| Crystal | Space group | System | Method | Remark | Result |
|---|---|---|---|---|---|
| Fe7Cr6 | R-3m | - | DFT-PBEsol | doubtful | density of electronic states g(E) within roughly 0.4 eV on either side of the Fermi level 1.360 states/eV per atom; spin polarization near EF 0.81 %; maximum spin magnetic moment on a single atom 0.759 Bohr magnetons |
| RbCuGaF6 | P312 | - | DFT-PBEsol | doubtful: the average over energy may be far from the value at the Fermi level itself, and can even change the other way | density of electronic states g(E) within roughly 0.2 eV on either side of the Fermi level 0.584 states/eV per atom |
| In2BiSe | R-3m | - | r²SCAN+D4 | - | Fermi-surface average of vF 9.637 10⁵ m/s |
| ZrSiTe | - | sheet | DFT (LDA) | doubtful | E_vac − EF 4.95 eV |
| CaCoAgSi2 | I-4m2 | constrained to the CaCoCuSi2 lattice | DFT-HSE06 | - | net magnetic moment μ 0.36 μ_B/atom |
| Cu2HgGeSeTe3 | Cm | - | DFT-PBEsol | - | formation energy from the elements -0.13 eV atom⁻¹ |
| CAl4Cl6O | R3m | - | rVV10 | - | formation energy from the elements -1.11 eV atom⁻¹ |
| Ag2CoSiTe4 | I-4 | - | DFT-HSE06 | not the ground state | net magnetic moment μ 0.38 μ_B/atom |
| Hf2ZrN2 | R3m | at 10 GPa | DFT-PBEsol | - | atomic volume 13.2 Å³/atom |
| Rb2SCl4Br2 | I4/mmm | - | PET-OMat-S (machine-learned potential) | - | K0 8 GPa |
| C8H9NOS | P-1 | at 4.5 GPa | r²SCAN+rVV10 | - | orientationally averaged effective hole mass (harmonic average) 1.837 mₑ |
| WCo2Ni | P4/mmm | uniaxial strain ∥ [001]: +2.4% | DFT-HSE06 | - | Fermi-surface average of vF 4.245 10⁵ m/s |